An O atom (bonded to 2 In and 1 Zn at 1.90 to 2.07 Å) in underdense amorphous InGaZnO4 of density 5.24 g/cm³ (defect-free quenched configuration #7) was studied in HSE06 on r2SCAN geometries (remark: such values missed their lab check; a learned potential made the glass), where its C_Q(¹⁷O) equals 4.24 MHz.
Within optB88-vdW//rev-vdW-DF2, the conversion of adsorbed MoO2I2 and adsorbed boron into adsorbed MoO2I and adsorbed BI on Mo(110) (remark: this method puts whole depositions too far uphill; a bond is so stretched that an adsorbate may be little more than its pieces) is found to have a ΔE of reaction with adsorbates at infinite separation of 0.59 eV.
The reaction O-H* + HfCp(NMe2)3 → O-Hf(C5H5)(NMe2)2* + HNMe2 (HfCp(NMe2)3 = (cyclopentadienyl)tris(dimethylamido)hafnium) at a full inhibitor layer of trichloro(propyl)silane (bound by Si(nPr)Cl3 + H* → SiC3H7Cl2* + HCl; 2.5 per nm²) on amorphous HfO2 with 6.7 OH per nm² (1.19 nm² cell) was studied in rev-vdW-DF2//r2SCAN+rVV10 (remark: not checked against measurements; a spectator ligand has slipped on or left its metal; one patch of a glass that a learned potential made), where its energy of the adsorbed products relative to the separated reactants equals 1.45 eV.
A defect pair of interstitial H and a vacancy on the O sublattice in α-aluminum oxide (space group #167) (charge -1, C1 symmetry, local vibrational mode: the 2nd highest of 3, a bend or wag of H across its bonds to Al and Al) was studied in r2SCAN meta-GGA, where its mode frequency (harmonic) equals 1262 cm⁻¹ and its ω_harm (defect H → D) equals 939 cm⁻¹.